DFT results

| crystal | case | theory | result |
|---|---|---|---|
| SnGeSb<sub>4</sub>Te<sub>8</sub> | substitutional lead impurity at the antimony site (site 3 of 4) in a sheet, x_Pb = 12.5% | DFT (LDA) | thickness d from the bottommost to the topmost atom 11.02 Å; average distance from the impurity site to the 6 nearest atoms 3.133 Å; areal strain based on area per atom 0.129 % |
| ZrSeTe | substitutional yttrium impurity at the zirconium site in a sheet, x_Y = 8.33% | DFT (PBEsol) | thickness d from the bottommost to the topmost atom 3.457 Å; average distance from the impurity site to the 6 nearest atoms 2.909 Å; areal strain based on area per atom 1.431 % |
| GeIn2Te4 | neutral In-on-Ge antisite in a sheet, 28-atom cell | DFT (r2SCAN) | thickness d from the bottommost to the topmost atom 10.47 Å |
| MoS2 | I substituting for S in a sheet, 12.5% I | DFT (r2SCAN) | thickness d from the bottommost to the topmost atom 3.675 Å; average distance from the impurity site to the 3 nearest atoms 2.860 Å; areal strain based on area per atom 2.849 % |
| gallium(II) selenide | neutral selenium vacancy in a sheet, 64-atom simulation cell | DFT (PBE) | thickness d from the bottommost to the topmost atom 5.082 Å; mean radial displacement of the defect's first coordination shell (positive outward) -0.266 Å; largest host-atom relaxation distance 0.347 Å |
| ordered GaTe<sub>0.5</sub>Se<sub>0.5</sub> | neutral selenium antisite on the tellurium site in a sheet, 36-atom simulation cell | DFT (PBEsol) | thickness d from the bottommost to the topmost atom 4.953 Å; mean radial displacement of the defect's first coordination shell (positive outward) -0.054 Å; largest host-atom relaxation distance 0.070 Å |
| ScSbSeTe<sub>2</sub> | neutral tellurium vacancy (next to 3 Sc) in a sheet, 35-atom simulation cell | DFT (PBEsol) | thickness d from the bottommost to the topmost atom 6.921 Å; mean radial displacement of the defect's first coordination shell (positive outward) 0.281 Å; largest host-atom relaxation distance 0.287 Å |
| niobium(IV) selenide | neutral selenium vacancy in a sheet, 36-atom simulation cell | DFT (PBE) | thickness d from the bottommost to the topmost atom 3.692 Å; mean radial displacement of the defect's first coordination shell (positive outward) 0.442 Å; largest host-atom relaxation distance 0.472 Å |
| hafnium disulphide | neutral hafnium vacancy in a sheet, 36-atom simulation cell | DFT (PBE) | thickness d from the bottommost to the topmost atom 2.915 Å; mean radial displacement of the defect's first coordination shell (positive outward) -0.039 Å; largest host-atom relaxation distance 0.076 Å |
| ReMoW<sub>2</sub>S<sub>8</sub> | neutral sulfur vacancy (next to 1 Mo, 1 Re and 1 W) in a sheet, 36-atom simulation cell | DFT (PBEsol) | thickness d from the bottommost to the topmost atom 3.191 Å; mean radial displacement of the defect's first coordination shell (positive outward) -0.013 Å; largest host-atom relaxation distance 0.186 Å |
| ordered W<sub>0.5</sub>Mo<sub>0.5</sub>S<sub>2</sub> | neutral sulfur vacancy (next to 2 Mo and 1 W) in a sheet, 36-atom simulation cell | DFT (PBE) | thickness d from the bottommost to the topmost atom 3.224 Å; mean radial displacement of the defect's first coordination shell (positive outward) -0.010 Å; largest host-atom relaxation distance 0.087 Å |
| tungsten telluride | neutral tellurium vacancy (site 1 of 2) in a sheet, 36-atom simulation cell | DFT (PBE) | thickness d from the bottommost to the topmost atom 4.200 Å; mean radial displacement of the defect's first coordination shell (positive outward) 0.089 Å; largest host-atom relaxation distance 0.119 Å |
| BiSbSeTe2 | neutral Sb-on-Bi antisite in a sheet, 35-atom cell | DFT (PBE) | thickness d from the bottommost to the topmost atom 7.195 Å; mean radial displacement of the defect's first coordination shell (positive outward) -0.048 Å; largest host-atom relaxation distance 0.098 Å |
| ordered AlSe<sub>0.5</sub>S<sub>0.5</sub> | neutral sulfur vacancy in a sheet, 36-atom simulation cell | DFT (PBEsol) | thickness d from the bottommost to the topmost atom 5.089 Å; mean radial displacement of the defect's first coordination shell (positive outward) -0.219 Å; largest host-atom relaxation distance 0.258 Å |
| germanium(II) sulfide | substitutional antimony impurity at the sulfur site in a sheet, x_Sb = 25% | DFT (r2SCAN) | thickness d from the bottommost to the topmost atom 3.110 Å; average distance from the impurity site to the 3 nearest atoms 2.854 Å; areal strain based on area per atom -3.844 % |
| MoTe2 | neutral Mo-on-Te antisite in a sheet, 36-atom cell | DFT (PBEsol) | thickness d from the bottommost to the topmost atom 3.883 Å; mean radial displacement of the defect's first coordination shell (positive outward) 0.287 Å; largest host-atom relaxation distance 0.320 Å |